First-principles data

PbI2, sheet, two layers, turned 180°, I over a deeper I by HSE03 → computed direct band gap 3.023 eV
Ca2AsH [P4/mmm] by MACE-MPA-0 (machine-learned potential) → formation enthalpy -0.9 eV/atom
TiVO₄ [Pnc2, no. 30] by r²SCAN → cell volume per atom 10 Å³ per atom
Na6ZnSn2 [C2/m] by GGA-PBE → average Sn nearest-neighbor distance 2.607 angstrom
YInAlN₃ [P3m1, no. 156] by GGA-PBEsol → theoretical density 6.431 g/cm³, nearest-neighbor distance averaged over all atoms 2.235 angstrom, cell parameter a 3.232 angstrom, c 7.784 angstrom, average distance from Y to its 6 nearest neighbors 2.339 angstrom
HfZrTi2Ge4 [Pmm2], 2 + 2 superlattice by rev-vdW-DF2 → cell volume per atom 18 Å³ per atom
WSeTe, ultrathin sheet, two layers, turned 180°, Se over W by rVV10 → interlayer binding energy of the bilayer 0.450 J m-2
Fe₂CoRhN [P4/mmm, no. 123], 2 + 2 superlattice by GGA-PBE → formation enthalpy 0.0 eV/atom
In₂B₂N₂SbAs [R3m, no. 160], 1 + 1 superlattice by GGA-PBE → formation enthalpy 0.1 eV/atom
GaSe, sheet, two layers, turned 180°, Se over Se by r²SCAN+D3(BJ) → ionization potential 5.9 eV
ordered In₀.₅Ga₀.₅Se [Pmn2₁, no. 31] by PET-OMAD-S (machine-learned potential) → Debye characteristic temperature from elastic data 201.6 K
BaSrTi₂O₆ (BST50) [P4/mmm, no. 123], 1 + 1 superlattice by GGA-PBEsol → theoretical density 5.651 g/cm³, nearest-neighbor distance averaged over all atoms 2.131 angstrom, cell parameter a 5.576 angstrom, c 3.937 angstrom, average distance from Ba to its 12 nearest neighbors 2.801 angstrom, average distance from Sr to its 12 nearest neighbors 2.773 angstrom
MnFeC₂O₆ [R32, no. 155], 2 + 2 superlattice by CHGNet 0.3.0 (machine-learned potential) (remark: not the ground state) → K0 72 GPa
BaZnNF [P4/nmm] by GGA-PBE → cell parameter a 3.833 angstrom, c 9.026 angstrom, theoretical density 5.902 g/cm³, nearest-neighbor distance averaged over all atoms 2.395 angstrom, average distance from Ba to its 4 nearest neighbors 2.595 angstrom
anatase hafnia by GGA-PBEsol (remark: doubtful) → hole effective mass (harmonic mean over directions) 1.070 m0
CsSnP [P6₃mc, no. 186] by DFT-LDA → CBM effective mass 0.21 m0
AgAlSeS [P4̄, no. 81], 2 + 2 superlattice by GGA-PBEsol → formation enthalpy -0.7 eV/atom
ordered PtGe₀.₅Si₀.₅ [Pmc2₁, no. 26] by TPSS → cell volume per atom 16 Å³ per atom
HfScV₂Al₄Sb₄ [C222, no. 21], 1 + 1 superlattice by GGA-PBE → formation enthalpy -0.2 eV/atom
AlInMnNi [P4mm, no. 99], 1 + 1 superlattice by PBE+D2 → near-Fermi-level density of states (DOS, window half-width ≈ 0.4 eV) 0.543 states/eV per atom, degree of spin polarisation around EF -9.99 %, largest local spin magnetic moment μ_spin 2.784 μ_B
InGaAl₂O₆ [Pm, no. 6], 2 + 2 superlattice by GGA-PBEsol → CBM effective mass 0.30 m0
SnPbCSi [Pmm2, no. 25], 3 + 3 superlattice by r²SCAN → cell volume per atom 23 Å³ per atom
Mn₂Ni₂SeSTe₂ [P3m1, no. 156], 2 + 2 superlattice by revTPSS (remark: doubtful) → magnetic moment per atom 0.8 μB per atom
WSSe, ultrathin sheet, two layers, turned 180°, S over Se by GGA-PBE (remark: doubtful) → ionization potential 4.3 eV